Computed values

We ran r²SCAN on SrCe2O4 (Cmcm) (remark: the magnetic order is undecided) and found that its largest atomic moment is 0.88 μB, its magnetisation is 0.20 T and its lead of parallel spins over the best other order is 1 meV per magnetic atom.

We ran r²SCAN+U on Ag11Cr6O24 (C2/m) (remark: the magnetic order is undecided) and found that its largest atomic moment is 0.16 μB, its magnetisation is 0.02 T, its size of the spin polarisation at Fermi level is 44 % and its lead of parallel spins over the best other order is -1 meV per magnetic atom.

When Ni7Te (I4/m) is calculated with r²SCAN, the largest atomic moment is 0.83 μB, the magnetisation is 0.48 T, the size of the spin polarisation at Fermi level is 60 % and the lead of parallel spins over the best other order is 13 meV per magnetic atom.

We ran r²SCAN on LiCa3GdPd11O16 (Cm) (remark: the magnetic order is undecided) and found that its largest atomic moment is 6.88 μB, its magnetisation is 0.21 T and its lead of parallel spins over the best other order is -3 meV per magnetic atom.

When TiRhSn (F-43m) is calculated with r²SCAN, the largest atomic moment is 0.66 μB, the magnetisation is 0.20 T, the size of the spin polarisation at Fermi level is 84 % and the lead of parallel spins over the best other order is 32 meV per magnetic atom.

When ZnFe2O4 (R-3) is calculated with HSE06, the largest atomic moment is 3.77 μB, the magnetisation is 0.00 T and the lead of parallel spins over the best other order is -262 meV per magnetic atom. Experimentally, ZnFe2O4 (spinel, Fd-3m) has an ordered moment of 4 μB (for Fe, extrapolated to 0 K) and a saturation magnetisation of 0.276 T (film, nanostructure, sputtered, annealed 300 C in air, nanocrystalline, cation-disordered, field in plane).

We ran r²SCAN+rVV10 on Ba5Sn3O (I4/mcm) and found that its largest atomic moment is 0.17 μB, its magnetisation is 0.06 T, its size of the spin polarisation at Fermi level is 44 % and its lead of parallel spins over the best other order is 17 meV per magnetic atom.

We ran r²SCAN on Sc6Sn2O (P-3m1) (remark: the magnetic order is undecided) and found that its largest atomic moment is 0.36 μB, its magnetisation is 0.32 T, its size of the spin polarisation at Fermi level is 1 % and its lead of parallel spins over the best other order is 4 meV per magnetic atom.

When La47MgNi15O (Cm) is calculated with r²SCAN (remark: the magnetic order is undecided), the largest atomic moment is 0.10 μB, the magnetisation is 0.02 T and the size of the spin polarisation at Fermi level is 2 %.

When Li3La5Bi3FeV4O24 (P1) is calculated with HSE06 (remark: the magnetic order is undecided), the largest atomic moment is 3.93 μB, the magnetisation is 0.00 T and the lead of parallel spins over the best other order is -49 meV per magnetic atom.

We ran r²SCAN on Ag8Ru8O27 (R3m) and found that its largest atomic moment is 1.28 μB, its magnetisation is 0.27 T, its size of the spin polarisation at Fermi level is 85 % and its lead of parallel spins over the best other order is -17 meV per magnetic atom.

When PbVO3 (P4mm) is calculated with r²SCAN+rVV10, the largest atomic moment is 0.69 μB, the magnetisation is 0.00 T and the lead of parallel spins over the best other order is -23 meV per magnetic atom.

We ran r²SCAN on UNTe (P4/nmm) (remark: the magnetic order is undecided) and found that its largest atomic moment is 1.13 μB, its magnetisation is 0.18 T, its size of the spin polarisation at Fermi level is 98 % and its lead of parallel spins over the best other order is 3 meV per magnetic atom.

We ran r²SCAN on ordered MoSn15Ge7.5Si7.5Bi (P1) (remark: the magnetic order is undecided) and found that its largest atomic moment is 2.13 μB, its magnetisation is 0.00 T and its lead of parallel spins over the best other order is -2 meV per magnetic atom.

We ran r²SCANh on LiCu7Mo3O16(ClO4) (Pm) (remark: the magnetic order is undecided) and found that its largest atomic moment is 0.70 μB, its magnetisation is 0.03 T and its lead of parallel spins over the best other order is -9 meV per magnetic atom.

When Gd2NH3 (Pn-3m) is calculated with HSE06 (remark: the magnetic order is undecided), the largest atomic moment is 6.88 μB and the magnetisation is 0.00 T.